First-principles data

[r2SCAN + one-dimensional multiphonon theory with HSE06 coupling] β-Ga2O3 (C2/m), C on O's site next to a vacancy of O, on the O site with 3 Ga neighbours at a mean 1.91 Å and the O site with 4 Ga neighbours at a mean 2.01 Å, net spin 1 μB at charge +1 and 0 μB at charge 0, in a metastable form at charge +1 (remark: one charge is never the lowest (negative U); other routes probably dominate; depends on where the coupling is taken; such values missed their lab check badly, and real capture can be far faster): direct NMP electron capture cross section, 300 K, charge state +1 = 6.8e-16 cm²
[HSE06 + one-dimensional multiphonon theory] 4H-CSi, substitutional Ge on the Si site adjacent to a Si-site vacancy (Ge_{Si}–V_{Si}), both defect sites at hexagonal (h) Si positions, net magnetization 3 μB in charge state -1 and 2 μB in charge state -2, with charge state -2 in a metastable structure (remark: the spin is unsure; the pair isn't bound at some charges; from an extrapolated curve; such values missed their lab check badly, and real capture can be far faster): direct NMP electron capture cross section, 300 K, charge state -1 = 3.4e-18 cm², direct NMP electron capture cross section, 150 K, charge state -1 = 8.6e-19 cm², direct NMP electron capture cross section, 450 K, charge state -1 = 7e-18 cm², nonradiative electron capture coefficient at room temperature, direct multiphonon emission, for a center initially in charge state -1 = 6.7e-11 cm³/s, Ea of the electron capture cross section around 300 K, defect initially in charge state -1 = 0.05 eV
[DD-r2SCAN + one-dimensional multiphonon theory with HSE06 coupling] GaP, P on the Ga site (P_{Ga}), total magnetization (μB): 0 for q = 0, 1 for q = -1 (remark: from an extrapolated curve; such values missed their lab check badly, and real capture can be far faster): direct NMP electron capture cross section, 300 K, charge state 0 = 2.5e-14 cm²
[DD-r2SCAN + one-dimensional multiphonon theory with HSE06 coupling] HfZrO4 (Pc), C on O's site, on the O site with 2 Hf + 2 Zr neighbours at a mean 2.19 Å, net spin 1 μB at charge +3 and 0 μB at charge +2 (remark: it has rearranged away from the named sites; other routes probably dominate; such values missed their lab check badly, and real capture can be far faster): direct NMP electron capture cross section, 300 K, charge state +3 = 1.6e-21 cm²
[HISS + one-dimensional multiphonon theory with HSE06 coupling] monoclinic HfO2 (P21/c), In on Hf's site next to interstitial H, net spin 1 μB at charge -1 and 0 μB at charge -2, in a metastable form at charge -2 (remark: one charge is never the lowest (negative U); a lower electronic state was found; the pair isn't bound at some charges; such values missed their lab check badly, and real capture can be far faster): direct NMP electron capture cross section, 300 K, charge state -1 = 3e-19 cm²
[HSE06 + one-dimensional multiphonon theory] GaN, substitutional P on the N site adjacent to the Ga self-interstitial (P_{N}–Ga_{i}), net spin moment: 0 μB for charge +3, 1 μB for charge +2, metastable defect configuration for charge +3 (remark: one charge is never the lowest (negative U); the repulsion is overstated; depends on where the coupling is taken; such values missed their lab check badly, and real capture can be far faster): direct NMP hole capture cross section, 300 K, charge state +2 = 6.2e-23 cm², direct NMP hole capture cross section, 450 K, charge state +2 = 1.2e-21 cm², hole capture coefficient Cp at room temperature by direct multiphonon capture, initial charge state +2 = 6.3e-16 cm³/s, apparent activation energy Eσ for hole capture at charge +2, from the cross-section near 300 K = 0.19 eV
[r2SCAN + one-dimensional multiphonon theory with HSE06 coupling] rhombohedral AlLaO3 (R-3c, rhombohedral), substitutional Co on the Al site (Co_{Al}), net spin moment: 0 μB for charge 0, 1 μB for charge -1, metastable defect configuration for charge -1 (remark: a lower electronic state was found; other routes probably dominate; such values missed their lab check badly, and real capture can be far faster): direct NMP hole capture cross section, 300 K, charge state -1 = 4.9e-22 cm²
[r2SCAN + one-dimensional multiphonon theory with HSE06 coupling] cubic O3Y2, substitutional Bi on the Y site (Bi_{Y}), Y site, CN = 6 (O), d_avg = 2.28 Å, M = 1 μB (q = -1), 0 μB (q = -2), metastable at q = -2 (remark: one charge is never the lowest (negative U); such values missed their lab check badly, and real capture can be far faster): direct NMP electron capture cross section, 300 K, charge state -1 = 6.9e-18 cm²